Computed values

crystal  space group  case  method  result
Pd₉YZr₂  P4/mmm  -  HSE  density of states within about 0.4 eV of the Fermi level 0.105 states/eV per atom
AlNiTi₂  I4/mmm  -  HSE  density of states within about 0.4 eV of the Fermi level 0.664 states/eV per atom
AuCo₄Zr  F4̄3m  Ir substitutional on Co, substitution level 1/16  r2SCAN+rVV10  density of states within about 0.4 eV of the Fermi level 0.906 states/eV per atom; spin polarisation near the Fermi level -54.17 %; largest spin moment on one atom 1.799 μB
Al₃Co₄Sc  P4/mmm  neutral missing Al atom (site 3 of 3), 32-atom simulation cell  HSE  density of states within about 0.4 eV of the Fermi level 0.173 states/eV per atom
Cu₆PtZn  P4/mmm  Hg substitutional on Zn, substitution level 1/4  HISS  density of states within about 0.4 eV of the Fermi level 0.212 states/eV per atom
AlPd₂Zr₃  P4/mmm  Y substitutional on Zr (next to 4 Al, 4 Pd and 4 Zr), substitution level 1/12  r2SCAN+SOC  density of states within about 0.4 eV of the Fermi level 0.873 states/eV per atom
Au₄InZn₃  P4/mmm  -  r²SCAN  density of states within about 0.4 eV of the Fermi level 0.233 states/eV per atom
BHf₂Te  R3̄m  neutral Te-on-B antisite, 28-atom simulation cell  optB88-vdW  density of states within about 0.4 eV of the Fermi level 0.353 states/eV per atom
PtTa2S2Se4  -  P substituting for Se (3-fold site) in a sheet, 25% P  r2SCAN+rVV10  density of states within about 0.4 eV of the Fermi level 0.332 states/eV per atom
MgZrPtAg  F-43m  -  r2SCAN+SOC  density of states within about 0.4 eV of the Fermi level 0.597 states/eV per atom
Au5Ag2In6Sb2  P1  Ge substituting for In (site 4 of 6), 1 in 12  GGA-PBEsol  density of states within about 0.4 eV of the Fermi level 0.323 states/eV per atom
ZrCuAl  P31m  neutral Cu-on-Al antisite, 27-atom cell  HSE  density of states within about 0.4 eV of the Fermi level 0.396 states/eV per atom
SrRuO3  C2221  neutral Sr vacancy (5-fold site), 40-atom cell  r²SCAN  density of states within about 0.4 eV of the Fermi level 0.575 states/eV per atom
Al₄C₅Zr₂  R3̄m  Pt substitutional on Al (site 2 of 2), x_Pt = 6.25%  optB88-vdW  density of states within about 0.4 eV of the Fermi level 0.190 states/eV per atom
NiRh₃  Fmmm  -  DFT-LDA  density of states within about 0.4 eV of the Fermi level 1.582 states/eV per atom; largest spin moment on one atom 0.000 μB
Ir₈O₁₅Se  R3  -  GGA-PBEsol  density of states within about 0.4 eV of the Fermi level 0.561 states/eV per atom
Au₄Si₄Y₃  Immm  Ag substitutional on Au (3-fold site), x_Ag = 12.5%  r²SCAN  density of states within about 0.4 eV of the Fermi level 0.344 states/eV per atom
Cr₃N₄Nb₄W  Amm2  neutral missing Cr atom (14-fold site), 24-atom simulation cell  HSE  density of states within about 0.4 eV of the Fermi level 0.314 states/eV per atom
BaSnZn  P6₃/mmc  Ga substitutional on Zn, substitution level 1/8  HSE  density of states within about 0.4 eV of the Fermi level 0.302 states/eV per atom
Cu₃SiTe₄  I4̄2m  neutral missing Si atom, 32-atom simulation cell  HSE  density of states within about 0.4 eV of the Fermi level 0.448 states/eV per atom
indium monotelluride-II  -  Cu substitutional on In, substitution level 1/16  GGA-PBEsol  density of states within about 0.4 eV of the Fermi level 0.394 states/eV per atom
Hf4CuGa  P4/mcc  neutral Cu vacancy, 24-atom cell  r²SCAN  density of states within about 0.4 eV of the Fermi level 0.983 states/eV per atom
TaSn2Pt2Se10  P-3m1  neutral Ta-on-Pt antisite, 45-atom cell  HSE06+D3(BJ)  density of states within about 0.4 eV of the Fermi level 0.201 states/eV per atom
CuSn2Sb3  Cc  Ga substituting for Sn (site 2 of 2), 1 in 12  BEEF-vdW  density of states within about 0.4 eV of the Fermi level 0.195 states/eV per atom
LaCeIr2Ga6  Amm2  -  HSE  density of states within about 0.4 eV of the Fermi level 0.565 states/eV per atom
Pt₈Sr₃Y  Cm  neutral missing Pt atom (site 1 of 4), 36-atom simulation cell  HSE  density of states within about 0.4 eV of the Fermi level 0.483 states/eV per atom
epsilon-Ti2N  P42/mnm  -  TM  density of states within about 0.4 eV of the Fermi level 0.495 states/eV per atom
Y2HfP3  P-3m1  neutral Y vacancy, 24-atom cell  HSE  density of states within about 0.4 eV of the Fermi level 0.146 states/eV per atom
Al₄CoIrNi₂  R3̄m  -  HSEsol  density of states within about 0.4 eV of the Fermi level 0.177 states/eV per atom; spin polarisation near the Fermi level 35.25 %; largest spin moment on one atom 1.521 μB
Cu₂La₄O  I4/mmm  -  HSE03  density of states within about 0.4 eV of the Fermi level 0.723 states/eV per atom
BIr₂LaZn₂  P4/mmm  Sr substitutional on La, substitution level 1/4  BEEF-vdW  density of states within about 0.4 eV of the Fermi level 0.331 states/eV per atom
Nb₂ReS₈Ta  Imm2  -  r²SCAN  density of states within about 0.4 eV of the Fermi level 0.378 states/eV per atom